First-principles data

crystal, symmetry, functional, result
PtAu(SO4)2, C2/m, r2SCAN shifted to the HSE06 gap, n(589 nm) at 33° from the a axis 0.55; nb(589 nm) 1.59; refractive index n for 589 nm light polarised at 49° to the c axis 1.68
Sr2BrClF2, #99, r2SCAN shifted to the HSE06 gap, "direct absorption edge (α = 1 μm⁻¹) 7.17 eV; calculated absorption threshold measured from the band-gap energy 0.29 eV; direct absorption edge (α = 10 μm⁻¹) 7.68 eV; linear absorption coefficient (direct transitions, 589 nm) 0.00 per μm; ideal solar cell efficiency for a 0.5 μm thick absorber with direct absorption only 0.0 %"
AuSbO4, #15, r2SCAN, effective mass of electrons 4.80 mₑ
LiNpCl5, C2/c, HSE06, calculated min. direct gap 3.20 eV